Formula  System  Theory  Remark  Result
amorphous SiO2 with 4.1 Si-CH3 groups/nm²  surface Si atom (bonded to 2 O and C, and to C of the adsorbate; 2.2 Å below the adsorbate-free surface's top heavy atom) beside reacted AlEt3 (split into C4H10Al (on O) and C2H5 (on Si)), coverage 0.69 per nm²  PBEsol ΔSCF on r2SCAN+rVV10 geometries  its lab check passed, but had no case like this; one small patch, and a learned potential made the glass; other products may be lower  silicon 2p3/2 ionisation energy referred to the adsorbate-free surface's vacuum level after calibration against a single measured line 106.39 eV; Si 2p3/2 core-level shift with respect to the substrate line -1.44 eV
bare Si(100), with buckled dimers (p(2×2))  surface Si atom (bonded to 3 Si, and to Si of the adsorbate; 0.3 Å below the adsorbate-free surface's top heavy atom) beside reacted SiH(NMe2)3 (split into C4H13N2Si (on Si) and C2H6N (on Si)), coverage 0.85 per nm²  r2SCAN ΔSCF on r2SCAN+rVV10 geometries  its lab check passed, but had no case like this; other products may be lower  silicon 2p3/2 ionisation energy referred to the adsorbate-free surface's vacuum level after calibration against a single measured line 104.46 eV; Si 2p3/2 core-level shift with respect to the substrate line 0.21 eV; initial-state Si 2p3/2 chemical shift referenced to the substrate signal 0.13 eV; Si 2p3/2 final-state shift vs. the substrate line 0.08 eV